DFT results

Compound; Symmetry; Method; Electron effective mass [m_e]
ordered Si₀.₅Ge₁.₅N₂O; P1; PBE+D3(BJ); 0.40